Simulation summary

- α-cristobalite SiO2(101) surface with 4.9 single silanol groups per nm², band of the O-H stretch of weakly hydrogen-bonded OH bonded to Si (one mode per cell) at the reacting site after the step Hf-O-H* + SiMe3(NMe2) → Hf-O-SiMe3* + HNMe2 (earlier: HfCl4 binds at O-H and loses Cl as HCl, then H2O replaces the grafted group's Cl with OH, releasing HCl (three times)), cell area 1.6 nm²: rev-vdW-DF2 (remark: such values missed their lab check in r2SCAN+rVV10; another conformer than in r2SCAN+rVV10; the product may have lower forms) harmonic wavenumber 3544 cm-1